Simulation summary

[DFT-r2SCAN] LaTaN3 (lanthanum tantalum nitride) (Cm, #8): computed band gap = 1.75 eV
[DFT-HSE06] Na3PuCl8 (sodium plutonium chloride) (P2, #3): computed band gap = 2.44 eV
[DFT-HSE06] Ba3PdAt2 (Immm): computed band gap = 0.00 eV
[DFT-HSE06] CuPdP2O7 (C2, #5): computed band gap = 3.24 eV